First-principles data

[r2SCAN+rVV10] bilayer of α-In2Se3-type In2S3 (fourfold side down) on α-In2Se3-type In2S3 (fourfold side up) midway between AcBbA BcCaB and AcBbA CaAbC stacking, under 2 GPa of vertical compressive stress, atomic planes lettered upward, capitals mark anions (remark: not checked against measurements; a layer's own planes slip at some shifts, so it may keep its form only by symmetry): energy (enthalpy) relative to AcBbA BcCaB stacking = 41.44 meV per unit cell, interlayer distance between facing atomic planes = 2.878 Å